Simulation summary

Task: estimate the DFT (r2SCAN) result for LiSr2IrO6 (space group I4/m).
Answer: lead of parallel spins over the best other order 5 meV per magnetic atom